At the r2SCAN+D3(BJ) level, SnPt2S2Te3Se [Cm, #8] shows a density of states within about 0.4 eV of the Fermi level of 0.190 states/eV per atom, a highest zone-centre vibration of the computed cell of 301.7 cm⁻¹ and an energy of mixing from SnPt2S2Se4 and SnPt2S2Te4 in the C2/m structure of 22.51 meV/atom.
In experiments on PtMn (P4/mmm), the ordered moment is 4.3 μB (for Mn, atomically ordered). At the PBEsol+SOC level, PtMn [P4/mmm] shows a density of states within about 0.4 eV of the Fermi level of 0.587 states/eV per atom, a largest spin moment on one atom of 3.620 μB and a largest orbital moment on one atom, in size of 0.036 μB.
According to DFT-r2SCAN, Mn9Co2Pt [P-3m1, #164] has a density of states within about 0.4 eV of the Fermi level of 1.273 states/eV per atom.
At the DFT-r2SCAN level, MgMo2S4 [Fd-3m] shows a density of states within about 0.4 eV of the Fermi level of 0.842 states/eV per atom.
At the vdW-DF-cx level, BaSr3Ni4Si4 [I4mm] (at 2 GPa) shows a density of states within about 0.4 eV of the Fermi level of 0.671 states/eV per atom.
According to DFT-HSE06, CoPtCu10 [C2/m, #12] has a density of states within about 0.4 eV of the Fermi level of 0.232 states/eV per atom, a spin polarisation near the Fermi level of -4.27 % and a largest spin moment on one atom of 2.013 μB.
According to DFT-r2SCAN, In4Al2NSb5 [Pm] has a density of states within about 0.4 eV of the Fermi level of 0.141 states/eV per atom.
At the DFT-r2SCAN level, NbB [P21/m, #11] shows a density of states within about 0.4 eV of the Fermi level of 0.234 states/eV per atom.
At the DFT-PBEsol level, SrAuZn3 [Fmm2] shows a density of states within about 0.4 eV of the Fermi level of 0.483 states/eV per atom.
According to PBEsol+SOC, CoAlGe [P4/nmm, #129] has a density of states within about 0.4 eV of the Fermi level of 0.477 states/eV per atom, a largest spin moment on one atom of 0.465 μB and a largest orbital moment on one atom, in size of 0.023 μB.
At the r2SCAN+D3(BJ) level, ordered Hf0.25Zr0.75Se1.5Te0.5 [P3m1, #156] (+0.75% biaxial strain parallel to (0001)) shows a density of states within about 0.4 eV of the Fermi level of 0.180 states/eV per atom, an energy relative to the unstrained cell of 1.076 meV/atom and a mean in-plane stress, positive in tension of 0.856 GPa.
According to rVV10, Nb4S3Se5 [P3m1] has a density of states within about 0.4 eV of the Fermi level of 0.747 states/eV per atom.